Computed values

With RPBE, we obtain for the [11̄0]-axis Σ11 (332) symmetric tilt CSL boundary with titanium solute atoms in body-centred cubic molybdenum (GB solute coverage = 1.07 atoms nm⁻²) (remark: the same calculation in r2SCAN missed its lab check; the solute's site lies off the boundary plane) a segregation energy at the most stable site, relative to the most stable site in bulk Mo (negative = bound) of 0.09 eV. Calculations on an ordered monolayer of the alkene C12H7F17 (Si-H* + R-CH=CH2 → Si-CH2CH2R*, R = 1H,1H,2H,2H-perfluorodecyl) on H/Si(100)-(2×1) (1 H on each dimer atom) (molecular coverage 3.38 nm⁻², 2 per periodic cell) with BEEF-vdW on rev-vdW-DF2 geometries (remark: not checked against measurements) yield a ΔE_rxn per molecule (vs uncoated surface + gas, negative if favourable) of -2.15 eV. Calculations on dissociative electron attachment to gas-phase NbO(OH)₂ yielding Nb(OH)₂⁻ + O with ωB97M-V//ωB97X-D3(BJ) (remark: not checked against measurements) yield a thermochemical onset at 0 K of 6.69 eV. Calculations on an F atom (bonded to Hf of the surface; accepting an H bond from O) of reacted XeF2 (split into Xe (on Hf) and 2 × F (on Hf)) on hydroxylated monoclinic HfO2(-111), with 2.3 terminal OH and 2.3 bridging OH per nm² (coverage 0.76 per nm²) with r2SCAN on r2SCAN+rVV10 geometries (remark: other products may be lower) yield a Bader charge on F in the ground state of -0.74 e, a q_Bader(F) with the core hole (hole charge included) of 0.01 e and a screening electrons gained by the adsorbate with the core hole (Bader count, which overstates charge transfer) of 0.23. Calculations on the loss of one H atom from adsorbed Sc(C₂H₅)Cl₂ to the Al/Sc-terminated Al₃Sc(111) surface, leaving Sc(C₂H₄)Cl₂* and H* with RPBE//rev-vdW-DF2 (remark: this method puts whole depositions too far uphill) yield a reaction energy relative to isolated adsorbed species, without coadsorbate interactions of 0.34 eV. With DFT (r2SCAN), we obtain for an O atom (neighbours Zn at 1.89 Å (which has 4 O), Zn at 1.94 Å (4 O), Zn at 1.98 Å (4 O), Zn at 2.08 Å (4 O)) in amorphous In-Zn oxide (In:Zn = 1:3) (defect-free, quenched sample 2) (remark: not checked against measurements; a learned potential made the glass) an initial-state O 1s core-level shift (CLS) from the mean O binding energy in the defect-free film of 0.41 eV. With DFT (r2SCAN), we obtain for Mg in an interstitial position in rutile tin dioxide [P4₂/mnm, tetragonal] a d_NN(Mg–O) at q = +2 of 1.90 angstrom. Calculations on gaseous Ge(vinyl)Cl3 with PBE0-D3(BJ) yield a distance from the central Ge to the ligand C atom of 1.911 angstrom, a distance from the central Ge to the ligand Cl atom of 2.132 angstrom, an IAO charge on the central Ge of 1.04 e and a QTAIM charge on the central Ge of 1.88 e.